{"formula": "4H-carborundum", "case": "defect pair of Ti replacing Si and O replacing C (TiSi–OC), 4H polytype, charge +1, spin 1/2, on the hexagonal site of C and the quasi-cubic site of Si, about Cs symmetry, nucleus: C with 3 Si at 1.85 to 1.86 Å and 1 Ti at 2.14 Å, 2.14 Å from the atom with the most spin", "xc": "PBEsol on HSE06 geometries", "isotropic ¹³C hyperfine coupling constant [MHz]": -13.4, "dipolar ¹³C hyperfine coupling constant T (A∥ = a_iso + 2T) [MHz]": -0.85, "N↑ − N↓ in the atom's Voronoi cell [electrons]": 0.017}